Simulation summary

PBEsol ΔSCF on r²SCAN+rVV10 geometries predicts that a surface Ti atom (bonded to 8 Si, and to N of the adsorbate; 0.1 Å below the adsorbate-free surface's top heavy atom) beside reacted NO (split into N (on Si and Ti) and O (on Si and Ti)) on bare TiSi2 (001) substrate (C54 phase) (coverage 0.64 per nm²) (remark: its lab check passed, but had no case like this; the thin slab distorts; the surface is metastable, as it has a lower form; other products may be lower) has a core-level Ti 2p3/2 binding-energy shift (relative to the substrate's own line) of 0.42 eV. RPBE ΔSCF on r²SCAN+rVV10 geometries gives a surface Ti atom (bonded to 5 N, and to Cl of the adsorbate; level with the adsorbate-free surface's top heavy atom; one of 4 alike) beside intact adsorbed MoCl5 on clean TiN(100) (coverage 0.86 per nm²) (remark: its lab check passed, but had no case like this; may be in another magnetic state; may include a change of magnetic state) a core-level Ti 2p3/2 binding-energy shift (relative to the substrate's own line) of -0.05 eV. PBEsol ΔSCF on r²SCAN+rVV10 geometries predicts that a surface Ti atom (bonded to 6 O; 1.4 Å below the adsorbate-free surface's top heavy atom) beside the adsorbed product of the step O-Ti(OiPr)3* + H2O → O-Ti(OH)(OiPr)2* + iPrOH (earlier: Ti(OiPr)4 binds at O-H and loses OiPr as iPrOH) on (001)-oriented anatase TiO2 after surface hydroxylation (4.7 × 10¹⁴ terminal OH groups/cm²) (coverage 0.78 per nm²) (remark: its lab check passed, but had no case like this; the real surface's full reconstruction is left out; the product may have lower forms; less sure for a transition metal in a compound) has a core-level Ti 2p3/2 binding-energy shift (relative to the substrate's own line) of -0.28 eV.